First-principles data

1. Hf₂ZrVN₄ [P3m1, no. 156]: DFT (LDA) DOS near E_F (about ±0.2 eV) 0.503 states/eV per atom
2. BaZrP2O8 [P-3m1]: DFT-HSE06 E_form -3.05 eV per atom
3. LaCu₃ [R-3m, no. 166], lattice fixed to that of SrCu₃: DFT-r2SCAN DOS near E_F (about ±0.2 eV) 0.681 states/eV per atom, average band velocity magnitude at E_F 4.312 10⁵ m/s, free-carrier plasma energy averaged over all directions 4.626 eV, ω_p (basal plane) 5.053 eV, c-axis Drude plasma frequency 3.625 eV, (ρλ)_avg over directions 11.62 10⁻¹⁶ Ω m²
4. Rh₂In₂Sn [P-3m1, no. 164], -3% biaxial strain parallel to (0001): DFT-r2SCAN (remark: doubtful) strain energy 25.60 meV atom⁻¹
5. Li₂PbGeTeS₂Se [Cm, no. 8]: DFT-PBEsol V/N 22.6 Å³/atom
6. IrPdCuGa [F-43m, no. 216], +1% biaxial strain parallel to (001): DFT-HSE06 V/N 13.6 Å³/atom
7. Nb4Pt [Fmmm]: DFT-PBEsol (remark: without LO-TO splitting) highest Γ-point phonon frequency 211 cm⁻¹
8. BaCaPbBi [Pmmm, no. 47]: DFT-r2SCAN calculated band gap 0.00 eV
9. copper aluminium diselenide (CuAlSe₂) [P4₂/m, no. 84]: DFT-r2SCAN calculated density 3.919 g cm⁻³, nearest-neighbor distance averaged over all atoms 2.308 Å, cell parameter a 5.855 Å, lattice parameter c 6.142 Å, average Cu-site bond length (2 nearest neighbors) 2.270 Å; vs observed: CuAlSe2 (chalcopyrite, I-42d): density = 4.69 g/cm³ (298 K)
10. PtCuAl [P-3m1, no. 164]: rVV10 calculated band gap 0.00 eV
11. TaNb3N4 [Cm]: MS0 (remark: doubtful: it includes the strain energy of another functional's geometry) E_form -1.14 eV per atom
12. Ta2WMo [P4/mmm]: DFT-HSE06 DOS near E_F (about ±0.2 eV) 0.642 states/eV per atom, average band velocity magnitude at E_F 7.134 10⁵ m/s